When monoclinic CuAuRb2Se2 in C2/m (uniaxial strain ∥ [001]: +2%) is calculated with DFT-LDA, the strain energy per atom is 2.004 meV atom⁻¹ and the uniaxial tensile stress (negative in compression) is 0.977 GPa.
We ran HSE on trigonal AlHgSI in P3m1 and found that its crystal density is 4.921 g/cm^3, its average nearest-neighbor distance is 2.732 Å, its unit cell dimension a is 3.767 Å, its lattice constant c is 10.62 Å and its average of the 3 shortest interatomic distances from the S site is 2.358 Å.
When rhombohedral B3N2P in R32 is calculated with GFN1-xTB (tight binding) (remark: without LO-TO splitting), the highest Γ-point phonon frequency is 1146 cm^-1.
When tetragonal W2ZrTa3 in P4/mmm (uniaxial strain ∥ [001]: +2%) is calculated with EAM (force field), the wavenumber of the lowest-lying optical phonon at the Brillouin zone centre (negative if imaginary) is 77.79 cm^-1.
When rhombohedral ZnCdMgTeO6 in R3 is calculated with DD-RSH-CAM, the computed electronic band gap is 5.2 eV.
We ran MN15 on tetragonal GaAuMg2Se4 in I-42m and found that its computed electronic band gap is 3.3 eV.
We ran r²SCAN on cubic Sn3CaSe4 in Pm-3m and found that its Debye temperature from elastic constants is 256.0 K.
When Pd3Zn in Pm-3m (+1.5% biaxial strain in the (001) plane, other dimensions held) is calculated with WC, the density of states within about 0.2 eV of the Fermi energy is 1.060 states/eV per atom, the mean carrier speed at the Fermi energy is 3.475 10⁵ m/s, the strain energy per atom is 7.890 meV atom⁻¹ and the mean in-plane stress (negative in compression) is 5.228 GPa.
When orthorhombic GaInS2 in Pmn2_1 is calculated with TM (remark: doubtful: it includes the strain energy of another functional's geometry), the formation energy from the elements is -0.6 eV atom⁻¹.
When orthorhombic NaK2I2Br in Immm is calculated with PET-OMat-S (machine-learned potential), the Debye temperature from elastic constants is 138.7 K.
When rhombohedral Zn2HgCd2S5 in R3m is calculated with GGA-PBEsol, the wavenumber of the lowest-lying optical phonon at the Brillouin zone centre (negative if imaginary) is 25.36 cm^-1.
When SrMgAuSiGe in C2221 is calculated with optPBE-vdW, the density of states within about 0.4 eV of the Fermi energy is 0.246 states/eV per atom and the alloy formation enthalpy from the I-4m2 parent compounds SrMgAuSi2 and SrMgAuGe2 is 0.424 meV atom⁻¹.
When hexagonal aluminium monosulfide in P6_3/mmc (P = 6 GPa) is calculated with HSE06+D3, the unit cell dimension a is 3.458 Å, the lattice constant c is 14.84 Å, the crystal density is 2.552 g/cm^3, the average nearest-neighbor distance is 2.263 Å, the minimum distance from S to its nearest neighbors is 2.263 Å and the longest S bond length in the first coordination shell is 2.263 Å.
We ran r²SCAN+rVV10 on tetragonal FeTi4 in I4/m and found that its density of states within about 0.2 eV of the Fermi energy is 1.202 states/eV per atom.
When monoclinic InAgRb2I4 in P2/m is calculated with DD-r²SCANH, the computed electronic band gap is 3.9 eV.
When rhombohedral ZrY2N2 in R-3m is calculated with RPA@r²SCAN, the formation energy from the elements is -1.4 eV atom⁻¹.